Calculations on the point defect F_O in NaCuO2 in C2/m (16.7% F) with HSE06 yield a calculated max. energy gap near E_F of 1.066 eV, a calculated energy separation between the highest filled and lowest empty states of 0.341 eV, a total magnetization of the cell of 1 μ_B and a largest local spin magnetic moment μ_spin of 0.482 μ_B.